We ran HSE on Mn_Ti in tetragonal SrTiO3 (charge -1, spin 2, about C1 symmetry, nucleus: Mn with 6 O at 1.92 to 2.10 Å, part of the defect and with the most spin) (remark: transition-metal guests' couplings missed their lab check; some of the distortion may be the host's own; the orbital term is left out, and may be large) and found that its isotropic ⁵⁵Mn hyperfine coupling a is -133 MHz and its axial ⁵⁵Mn hyperfine coupling b (A∥ = a + 2b) is 32.3 MHz.

We ran PBEsol on HSE06 geometries on the Mn_Ga–F_N center in wurtzite GaN in P63mc (charge +1, spin 5/2, about Cs symmetry, nucleus: Mn with 3 N at 2.02 to 2.03 Å and 1 F at 2.29 Å, part of the defect and with the most spin) (remark: transition-metal guests' couplings missed their lab check; the orbital term is left out, and may be large) and found that its isotropic ⁵⁵Mn hyperfine coupling a is -28.8 MHz and its axial ⁵⁵Mn hyperfine coupling b (A∥ = a + 2b) is -3.62 MHz.